DFT results

Am9O16 in P-1 | DFT (r2SCAN) | mean atomic volume 14.5 Å^3/atom
V2Ni8Ge in C2/m | DFT (r2SCAN) | unscreened free-carrier plasma energy ħω_p 2.54 eV | smallest principal Drude plasma energy ħω_p 2.30 eV | ħω of the lowest plasmon 13.99 eV | plasmonic quality factor −ε1/ε2 at 633 nm 0.07 | absorptance averaged over the solar spectrum in the opaque limit 35 % | T_lum (film thickness 10 nm) 13 %
MgCdZn2Se4 in I-42m | r2SCAN+rVV10 | single-crystal elastic constant C11 74.4 GPa | single-crystal elastic constant C12 50.7 GPa | single-crystal elastic constant C13 50.9 GPa | single-crystal elastic constant C33 79.9 GPa | single-crystal elastic constant C44 28.6 GPa | single-crystal elastic constant C66 31.6 GPa
Nb5VRu2 in I4/mmm | DFT (r2SCAN) | imaginary part of the interband dielectric function at 3 eV 20 | imaginary part of the interband dielectric function at 5 eV 16
Sr2SnSbS5 in Cmc2_1 | r2SCAN+rVV10 | mean Sr Bader volume 19.3 Å^3 | mean Sn Bader volume 18.9 Å^3 | mean Sb Bader volume 21.9 Å^3 | mean S Bader volume 29.4 Å^3
V2Ir3Pt in Cmmm | DFT (r2SCAN) | imaginary part of the interband dielectric function at 0.5 eV 86 | imaginary part of the interband dielectric function at 0.75 eV 66 | imaginary part of the interband dielectric function at 1 eV 55 | imaginary part of the interband dielectric function at 1.25 eV 54 | imaginary part of the interband dielectric function at 1.5 eV 52 | imaginary part of the interband dielectric function at 2 eV 44
UPd2Si2 in I4/mmm | DFT (r2SCAN) | intraband plasma frequency 2.93 eV | root mean square (RMS) electron velocity on the Fermi surface 3.02 ×10⁵ m/s | bulk resistivity × electron mean free path 18.6 ×10⁻¹⁶ Ω m² | smallest principal plasma frequency 2.88 eV | ωp,max 3.04 eV | resistivity × MFP along the best axis 17.5 ×10⁻¹⁶ Ω m²
AgTi4Te8 in F-43m | r2SCAN+rVV10 | slope of ln(magnetic moment) vs. ln(volume) 0.28 | bulk modulus −V(∂P/∂V) 45.1 GPa
Y2Pd6Ge in P-3m1 | DFT (r2SCAN) | real part of the dielectric constant at a wavelength of 633 nm 2.7 | optical dielectric constant (imaginary part, 633 nm) 21
CuGaGe13Si17 in Pm | DFT (r2SCAN) | principal component of the electric field gradient at the copper site 7.42 ×10²¹ V/m² | ηQ(Cu) 0.60 | Cu quadrupolar coupling magnitude 39.5 MHz | max. NQR freq. (Cu) 20.9 MHz | principal component of the electric field gradient at the gallium site 9.56 ×10²¹ V/m² | ηQ(Ga) 0.86
K2BaCdBr6 in R3 | r2SCAN + SOC | spin splitting of the valence band 14 meV | valence-band spin-splitting coefficient α 0.13 eV Å | conduction-band spin splitting 0.00 meV
Ag3In(PO4)2 in C2/m | r2SCAN + SOC | spin splitting of the valence band 0.00 meV | valence-band spin-splitting coefficient α 0.00 eV Å | conduction-band spin splitting 0.00 meV | coefficient α of the linear-in-k spin splitting in the conduction band 0.00 eV Å
FeTeBr7 in P1 | r2SCAN+U+rVV10 | number of 3d electrons per iron atom in filled states 5.9 | barycentre of the filled part of the Fe 3d band referenced to the valence band edge Ev -5.37 eV | number of 5s electrons per tellurium atom in filled states 1.9 | barycentre of the filled part of the Te 5s band referenced to the valence band edge Ev -11.18 eV | number of 5p electrons per tellurium atom in filled states 2.9 | number of 4p electrons per bromine atom in filled states 5.3
C6H6CaCl2N2O in Pc | r2SCAN + SOC | spin splitting of the valence band 5 meV | valence-band spin-splitting coefficient α 0.06 eV Å | conduction-band spin splitting 0.00 meV
samarium iodate in P2_1/c | hybrid DFT (HSE06) (remark: 4f levels left out) | computed min. direct gap 5.04 eV | computed band gap in the presence of spin-orbit coupling 4.95 eV | computed SOC-corrected minimum direct gap 4.99 eV
Rb2CuScCl6 in Fm-3m | r2SCAN+rVV10 | mean atomic volume 24.7 Å^3/atom